First-principles data

Al1 N2 Sc1 [P3m1, no. 156], -1.5% biaxial strain parallel to (0001)
functional: DFT (PBE)
E_strain: 4.354 meV/atom
direction-averaged in-plane stress σ_ip (positive for tension): -3.724 GPa

Co2 Fe3 Pd1 [P4/mmm, no. 123]
functional: PET-OMat-S (machine-learned potential)
B_0: 173 GPa